Compound; System; Method; Result
argon–rubidium neutral-atom pair in isolation; lowest of the calculated electronic states; scalar-relativistic r2SCAN; energy of the next electron configuration found above the lowest (1.3 Å apart) 0.53 eV
an isolated pair of neutral Nb and Pt atoms; lowest electronic state found; scalar-relativistic r2SCAN; "energy of the next electron configuration found above the lowest (0.35 Å apart) 0.38 eV; energy of the next electron configuration found above the lowest (0.4 Å apart) 0.92 eV; energy of the next electron configuration found above the lowest (0.45 Å apart) 0.21 eV; energy of the next electron configuration found above the lowest (0.5 Å apart) 0.92 eV; energy of the next electron configuration found above the lowest (0.6 Å apart) 0.26 eV; energy of the next electron configuration found above the lowest (0.8 Å apart) 0.04 eV"
an isolated pair of neutral Cl and Kr atoms; lowest electronic state found; scalar-relativistic r2SCAN; "energy of the next electron configuration found above the lowest (0.6 Å apart) 0.73 eV; energy of the next electron configuration found above the lowest (0.7 Å apart) 0.43 eV; energy of the next electron configuration found above the lowest (0.8 Å apart) 0.53 eV; energy of the next electron configuration found above the lowest (1 Å apart) 0.54 eV; energy of the next electron configuration found above the lowest (1.1 Å apart) 0.46 eV; energy of the next electron configuration found above the lowest (1.2 Å apart) 0.86 eV"
an isolated pair of neutral Cl and Ru atoms; lowest electronic state found; scalar-relativistic r2SCAN; "energy of the next electron configuration found above the lowest (0.3 Å apart) 0.32 eV; energy of the next electron configuration found above the lowest (0.35 Å apart) 0.74 eV; energy of the next electron configuration found above the lowest (0.45 Å apart) 0.68 eV; energy of the next electron configuration found above the lowest (0.5 Å apart) 0.68 eV; energy of the next electron configuration found above the lowest (0.8 Å apart) 0.89 eV; energy of the next electron configuration found above the lowest (0.9 Å apart) 0.53 eV"
an isolated pair of neutral V and Xe atoms; lowest electronic state found; scalar-relativistic r2SCAN; "energy of the next electron configuration found above the lowest (0.35 Å apart) 0.42 eV; energy of the next electron configuration found above the lowest (0.7 Å apart) 0.15 eV; energy of the next electron configuration found above the lowest (1 Å apart) 0.71 eV; energy of the next electron configuration found above the lowest (1.1 Å apart) 0.63 eV; energy of the next electron configuration found above the lowest (1.2 Å apart) 0.27 eV; energy of the next electron configuration found above the lowest (1.4 Å apart) 0.88 eV"
titanium–strontium neutral-atom pair in isolation; lowest of the calculated electronic states; scalar-relativistic r2SCAN; "energy of the next electron configuration found above the lowest (0.25 Å apart) 0.15 eV; energy of the next electron configuration found above the lowest (0.3 Å apart) 0.43 eV; energy of the next electron configuration found above the lowest (0.35 Å apart) 0.06 eV; energy of the next electron configuration found above the lowest (0.4 Å apart) 0.14 eV; energy of the next electron configuration found above the lowest (0.45 Å apart) 0.34 eV; energy of the next electron configuration found above the lowest (0.5 Å apart) 0.74 eV"
gallium–yttrium neutral-atom pair in isolation; lowest of the calculated electronic states; scalar-relativistic r2SCAN; "energy of the next electron configuration found above the lowest (2 Å apart) 0.30 eV; energy of the next electron configuration found above the lowest (2.2 Å apart) 0.06 eV; energy of the next electron configuration found above the lowest (2.4 Å apart) 0.09 eV"
an isolated pair of neutral Mg and Sr atoms; lowest electronic state found; scalar-relativistic r2SCAN; "energy of the next electron configuration found above the lowest (1 Å apart) 0.15 eV; energy of the next electron configuration found above the lowest (1.1 Å apart) 0.06 eV; energy of the next electron configuration found above the lowest (1.2 Å apart) 0.15 eV; energy of the next electron configuration found above the lowest (1.3 Å apart) 0.60 eV; energy of the next electron configuration found above the lowest (1.4 Å apart) 0.81 eV; energy of the next electron configuration found above the lowest (1.5 Å apart) 0.85 eV"
antimony–thallium neutral-atom pair in isolation; lowest of the calculated electronic states; scalar-relativistic r2SCAN; "energy of the next electron configuration found above the lowest (0.4 Å apart) 0.90 eV; energy of the next electron configuration found above the lowest (0.45 Å apart) 0.04 eV; energy of the next electron configuration found above the lowest (0.5 Å apart) 0.16 eV; energy of the next electron configuration found above the lowest (0.7 Å apart) 0.50 eV; energy of the next electron configuration found above the lowest (0.8 Å apart) 0.20 eV; energy of the next electron configuration found above the lowest (0.9 Å apart) 0.71 eV"
calcium–gallium neutral-atom pair in isolation; lowest of the calculated electronic states; scalar-relativistic r2SCAN; "energy of the next electron configuration found above the lowest (0.25 Å apart) 0.79 eV; energy of the next electron configuration found above the lowest (0.45 Å apart) 0.02 eV; energy of the next electron configuration found above the lowest (0.5 Å apart) 0.34 eV; energy of the next electron configuration found above the lowest (0.6 Å apart) 0.97 eV; energy of the next electron configuration found above the lowest (0.7 Å apart) 0.39 eV; energy of the next electron configuration found above the lowest (0.8 Å apart) 0.45 eV"
isolated neutral Ag–Ag diatomic system; lowest of the calculated electronic states; scalar-relativistic r2SCAN; "energy of the next electron configuration found above the lowest (0.45 Å apart) 0.18 eV; energy of the next electron configuration found above the lowest (0.9 Å apart) 0.27 eV; energy of the next electron configuration found above the lowest (1 Å apart) 0.01 eV; energy of the next electron configuration found above the lowest (1.1 Å apart) 0.05 eV; energy of the next electron configuration found above the lowest (1.2 Å apart) 0.18 eV; energy of the next electron configuration found above the lowest (1.3 Å apart) 0.62 eV"
an isolated pair of neutral Ar and Re atoms; lowest electronic state found; scalar-relativistic r2SCAN; "energy of the next electron configuration found above the lowest (2 Å apart) 0.50 eV; energy of the next electron configuration found above the lowest (2.2 Å apart) 0.84 eV; energy of the next electron configuration found above the lowest (2.4 Å apart) 0.87 eV; energy of the next electron configuration found above the lowest (2.6 Å apart) 0.93 eV"
lithium–technetium neutral-atom pair in isolation; lowest of the calculated electronic states; scalar-relativistic r2SCAN; "energy of the next electron configuration found above the lowest (0.8 Å apart) 0.95 eV; energy of the next electron configuration found above the lowest (0.9 Å apart) 0.95 eV; energy of the next electron configuration found above the lowest (1 Å apart) 0.96 eV; energy of the next electron configuration found above the lowest (1.1 Å apart) 0.98 eV; energy of the next electron configuration found above the lowest (1.2 Å apart) 0.85 eV; energy of the next electron configuration found above the lowest (1.3 Å apart) 0.30 eV"
magnesium–titanium neutral-atom pair in isolation; lowest of the calculated electronic states; scalar-relativistic r2SCAN; "energy of the next electron configuration found above the lowest (0.15 Å apart) 0.23 eV; energy of the next electron configuration found above the lowest (0.2 Å apart) 0.58 eV; energy of the next electron configuration found above the lowest (0.25 Å apart) 0.14 eV; energy of the next electron configuration found above the lowest (0.3 Å apart) 0.38 eV; energy of the next electron configuration found above the lowest (0.35 Å apart) 0.97 eV; energy of the next electron configuration found above the lowest (0.8 Å apart) 0.57 eV"
ruthenium–lanthanum neutral-atom pair in isolation; lowest of the calculated electronic states; scalar-relativistic r2SCAN; "energy of the next electron configuration found above the lowest (0.5 Å apart) 0.62 eV; energy of the next electron configuration found above the lowest (0.6 Å apart) 0.25 eV; energy of the next electron configuration found above the lowest (0.7 Å apart) 0.08 eV; energy of the next electron configuration found above the lowest (0.8 Å apart) 0.01 eV; energy of the next electron configuration found above the lowest (0.9 Å apart) 0.92 eV; energy of the next electron configuration found above the lowest (2 Å apart) 0.93 eV"
an isolated pair of neutral Ar and V atoms; lowest electronic state found; scalar-relativistic r2SCAN; "energy of the next electron configuration found above the lowest (0.9 Å apart) 0.48 eV; energy of the next electron configuration found above the lowest (1 Å apart) 0.64 eV; energy of the next electron configuration found above the lowest (1.1 Å apart) 0.22 eV; energy of the next electron configuration found above the lowest (1.2 Å apart) 0.09 eV; energy of the next electron configuration found above the lowest (1.3 Å apart) 0.02 eV; energy of the next electron configuration found above the lowest (1.4 Å apart) 0.06 eV"
neon–manganese neutral-atom pair in isolation; lowest of the calculated electronic states; scalar-relativistic r2SCAN; "energy of the next electron configuration found above the lowest (0.25 Å apart) 0.82 eV; energy of the next electron configuration found above the lowest (0.3 Å apart) 0.02 eV; energy of the next electron configuration found above the lowest (0.35 Å apart) 0.66 eV; energy of the next electron configuration found above the lowest (0.4 Å apart) 0.13 eV; energy of the next electron configuration found above the lowest (0.45 Å apart) 0.27 eV; energy of the next electron configuration found above the lowest (0.5 Å apart) 0.55 eV"
an isolated pair of neutral K and Zn atoms; lowest electronic state found; scalar-relativistic r2SCAN; "energy of the next electron configuration found above the lowest (2.6 Å apart) 0.25 eV; energy of the next electron configuration found above the lowest (2.8 Å apart) 0.42 eV; energy of the next electron configuration found above the lowest (3 Å apart) 0.57 eV; energy of the next electron configuration found above the lowest (3.25 Å apart) 0.73 eV"
krypton–hafnium neutral-atom pair in isolation; lowest of the calculated electronic states; scalar-relativistic r2SCAN; "energy of the next electron configuration found above the lowest (1.1 Å apart) 0.38 eV; energy of the next electron configuration found above the lowest (1.2 Å apart) 0.51 eV; energy of the next electron configuration found above the lowest (1.3 Å apart) 0.67 eV; energy of the next electron configuration found above the lowest (1.4 Å apart) 0.65 eV; energy of the next electron configuration found above the lowest (1.5 Å apart) 0.45 eV; energy of the next electron configuration found above the lowest (1.6 Å apart) 0.22 eV"
an isolated pair of neutral Ag and Tl atoms; lowest electronic state found; scalar-relativistic r2SCAN; "energy of the next electron configuration found above the lowest (1.5 Å apart) 0.47 eV; energy of the next electron configuration found above the lowest (1.6 Å apart) 0.02 eV; energy of the next electron configuration found above the lowest (1.8 Å apart) 0.56 eV; energy of the next electron configuration found above the lowest (2 Å apart) 0.90 eV"
lanthanum–thallium neutral-atom pair in isolation; lowest of the calculated electronic states; scalar-relativistic r2SCAN; "energy of the next electron configuration found above the lowest (1.3 Å apart) 0.99 eV; energy of the next electron configuration found above the lowest (1.4 Å apart) 0.77 eV; energy of the next electron configuration found above the lowest (1.5 Å apart) 0.55 eV; energy of the next electron configuration found above the lowest (1.6 Å apart) 0.41 eV; energy of the next electron configuration found above the lowest (1.8 Å apart) 0.33 eV; energy of the next electron configuration found above the lowest (2 Å apart) 0.19 eV"
an isolated pair of neutral Ca and Te atoms; lowest electronic state found; scalar-relativistic r2SCAN; "energy of the next electron configuration found above the lowest (1.6 Å apart) 0.41 eV; energy of the next electron configuration found above the lowest (1.8 Å apart) 0.84 eV"
an isolated pair of neutral C and Co atoms; lowest electronic state found; scalar-relativistic r2SCAN; "energy of the next electron configuration found above the lowest (0.35 Å apart) 0.16 eV; energy of the next electron configuration found above the lowest (0.4 Å apart) 0.33 eV; energy of the next electron configuration found above the lowest (0.45 Å apart) 0.46 eV; energy of the next electron configuration found above the lowest (0.5 Å apart) 0.44 eV; energy of the next electron configuration found above the lowest (0.6 Å apart) 0.57 eV; energy of the next electron configuration found above the lowest (1.4 Å apart) 0.57 eV"
an isolated pair of neutral Zr and Pb atoms; lowest electronic state found; scalar-relativistic r2SCAN; "energy of the next electron configuration found above the lowest (2.4 Å apart) 0.02 eV; energy of the next electron configuration found above the lowest (2.6 Å apart) 0.15 eV"